Simulation summary

With r2SCAN+rVV10, we obtain for a (100)-oriented tetragonal ZrO$_{2}$ film (P42/nmc) sandwiched between short-circuited tantalum-terminated TaN(111) electrodes (8 cation planes thick, clamped to the polar phase's lattice, pseudocubic indices, fourfold axis in the plane along the polar phase's long axis, rock-salt TaN strained to fit the film, abrupt single-domain model, at the narrower of its two interfaces) (remark: not checked against measurements; an electrode reconstructed) an areal density of Zr(film)–Ta(electrode) contacts of 26.3 per nm², a smallest interatomic separation between film-side Zr and electrode-side Ta of 2.92 Å and a mean interfacial bond length between film Zr and electrode Ta of 3.37 Å.